Calculated properties

## ordered Ga$_{0.2}$Al$_{0.8}$P [I-4, no. 82]
GFN1-xTB (tight binding) results
bulk modulus K: 64 GPa

## CuAl [Pm-3m], +2.4% biaxial strain in the (001) plane
HISS results
theoretical energy band gap: 0.00 eV
expt.: unstrained CuAl (C2/m): band gap = 0 eV (metallic, no gap)

## KZnSb [P6$_{3}$/mmc, no. 194]
RS-DDH+SOC results
theoretical smallest direct gap: 1.034 eV

## Ba$_{2}$SnPbO$_{6}$ [C2/m, no. 12], +1% uniaxial strain along [100]
PBEsol+D3(BJ) results
V/N: 15.0 Å³/atom